Calculated properties

strained Mo–30W (glide component −1%) | VASP (PBE) with the Peierls-Nabarro model | unstable stacking fault energy 1.87 J m⁻² | tetragonal shear constant C′ 160 GPa | Peierls-Nabarro (P-N) stress τPN 4.40 GPa
Sc2RuTl (P4/mmm, tetragonal), (001) surface plane | r²SCAN+rVV10 | surface formation energy 1.21 J m⁻²
NaCl-type ZrS | DFT (r2SCAN) | magnetization M 0.00 μB per atom
Li5Pd8Bi3 (Pm-3m, cubic), (111) surface plane | r²SCAN+rVV10 | surface formation energy 1.10 J m⁻²
lithium-doped SnO with a dopant concentration of 10^19.15 cm⁻³, grown at 680 °C and anion share 1 | VASP (PBEsol) (remark: an upper limit) | log₁₀ of the charge carried by compensating defects in e per cm³ 12
DyCoSi3 (P-6m2) | DFT (r2SCAN) (remark: 4f moments left out) | magnetization M 0.00 μB per atom
BaIrB2 (Amm2, orthorhombic) | DFT (r2SCAN) | mean atomic volume 19.2 Å^3/atom
LiSc4Ru3 (P4/mmm, tetragonal) | DFT (r2SCAN) | formation energy from the elements -0.48 eV atom⁻¹
BaMo3P3 (P63/m, hexagonal), (11-20) surface plane | DFT-PBE | surface formation energy 0.32 J m⁻²
Ta2SiB2 (Cmcm, orthorhombic), nonmagnetic calculation | r²SCAN+rVV10 | formation energy from the elements -0.51 eV atom⁻¹
AlN: AlN with 1 B, 1 Sc and 1 H added, and 2 Al removed, in charge state −1, structure 5a7275 | DFT (r2SCAN) | E − E_start -1.96 eV
sodium-doped SnSe with a dopant concentration of 10^17 cm⁻³, grown at 295 °C and anion share 1 | VASP (PBEsol) (remark: an upper limit) | log₁₀ of the charge carried by compensating defects in e per cm³ 12
MoC/HfO2 (2.2 nm)/SiO2 (1 nm) gate stack with 2 Sc in the cap plane and 3 Ta plus 1 Ti in the contact plane | Tsu-Esaki tunnelling with the PBEsol/HSE06 barrier and PBEsol band mass | log10 of the gate leakage current density -5.14 A/cm²
Lu3SbSe6 (C2/c) | r²SCAN+rVV10 | formation energy from the elements -1.62 eV atom⁻¹
LaNi4In (F-43m, cubic) | DFT (r2SCAN) | mass density 8.92 g/cc | ΔE vs. competing phases 45 meV atom⁻¹ | cohesive energy of the solid 4.42 eV atom⁻¹ | density of states at the Fermi level 0.51 per eV per atom
C: diamond with 1 N, 2 Si and 1 H added, and 4 C removed, in charge state −1, structure d69789 | Our DFT code (PBEsol) | E − E_start 1.32 eV